First-principles data

monoclinic Cs6HBr5 (C2/m, no. 12) by r²SCAN+rVV10 → occupation n_5p per Cs atom 6.0, mean energy of the filled cesium 5p states measured from the valence band edge -7.99 eV, occupation n_1s per H atom 1.6, mean energy of the filled hydrogen 1s states measured from the valence band edge -0.03 eV, occupation n_4p per Br atom 5.8, mean energy of the filled bromine 4p states measured from the valence band edge -2.02 eV
triclinic C16H22N2O20P4Zn3 (P-1, no. 2) by r²SCAN+rVV10 → V_zz(N) 1.63 ×10²¹ V/m², nitrogen electric field gradient (EFG) asymmetry parameter 0.08, modulus of the nitrogen nuclear quadrupole coupling e²Qq/h 0.806 MHz, frequency of the uppermost N NQR line 0.622 MHz
C13H15NO5S (P-1) by r²SCAN+rVV10 → mean Bader basin volume V_Bader of C 9.3 Å^3, mean Bader basin volume V_Bader of H 6.4 Å^3, mean Bader basin volume V_Bader of O 16.4 Å^3, mean Bader basin volume V_Bader of N 10.6 Å^3, mean Bader basin volume V_Bader of S 5.6 Å^3
La2IrPtIn4 (Amm2) by r²SCAN → density of states at the Fermi energy 0.60 per eV per atom
monoclinic SrMnN2 (P2_1/c, no. 14) by r²SCAN → E_hull 31 meV/atom, cohesive energy per atom 4.46 eV/atom, density 4.91 g cm⁻³
triclinic ZrPd8Bi2 (P-1, no. 2) by r²SCAN → resistivity × MFP, worst axis 20.6 ×10⁻¹⁶ Ω m²
tetragonal YCr2Si2 (I4/mmm, no. 139) by r²SCAN → partial DOS of Y 4d states at E_F per eV and Y atom 0.44, partial DOS of Cr 3d states at E_F per eV and Cr atom 0.57, partial DOS of Si 3p states at E_F per eV and Si atom 0.20
Rh2AuIn4 (R-3m) by r²SCAN → real part of the dielectric function at 633 nm -7.1, imaginary part of the dielectric function at 633 nm 16
Y8PtCu2 (C2/m) by r²SCAN → resistivity × MFP, worst axis 37.6 ×10⁻¹⁶ Ω m², charge-current spin polarization P_j 23 %
orthorhombic Li3RhH6 (Pnma, no. 62) by r²SCAN → ΔH_f -0.47 eV/atom
tetragonal Fr5PdO2Se (P4/mmm, no. 123) by r²SCAN+rVV10 → plasma frequency 0.84 eV, rms band velocity at the Fermi level 1.66 ×10⁵ m/s, ρ_0λ product 118 ×10⁻¹⁶ Ω m², minimum plasma frequency 0.17 eV, max. plasma freq. 1.02 eV, resistivity–mean free path product along the best axis 79.7 ×10⁻¹⁶ Ω m²
monoclinic C14H12CoN4O5 (C2/m, no. 12) by r²SCAN+rVV10 → net magnetic moment μ 0.08 Bohr magnetons per atom
RaLaCo2O5 (C2/m) by r²SCAN+U → electron density-of-states effective mass 1.8 m_e, N_C (300 K) 6e+19 cm^-3, energy separation to the next conduction band of the same spin 0.05 eV, energy offset to the CBM of the other spin channel 1.17 eV, hole effective mass 6.0 m_e, hole density-of-states effective mass 5.4 m_e
monoclinic Fe2PdCl8 (C2/m, no. 12), 57Fe Mössbauer parameters by r²SCAN+rVV10 → Fe isomer shift δ (vs. α-Fe) 0.30 mm/s, nuclear quadrupole splitting of Fe 1.29 mm/s, V_zz(Fe) 7.12 ×10²¹ V/m², iron electric field gradient (EFG) asymmetry parameter 0.75, spin magnetization integrated over the Fe atomic sphere 3.73 μB
tetragonal LaIrGe3 (I4mm, no. 107) by r²SCAN → Ir–Ge nearest-neighbor distance 2.41 angstrom, La–Ge nearest-neighbor distance 3.24 angstrom
tetragonal hafnium diphosphide (I4/mcm, no. 140) by r²SCAN → V_zz(Hf) -6.05 ×10²¹ V/m², hafnium electric field gradient (EFG) asymmetry parameter 0.00, modulus of the hafnium nuclear quadrupole coupling e²Qq/h 493 MHz, frequency of the uppermost Hf NQR line 106 MHz, V_zz(P) 6.25 ×10²¹ V/m², phosphorus electric field gradient (EFG) asymmetry parameter 0.49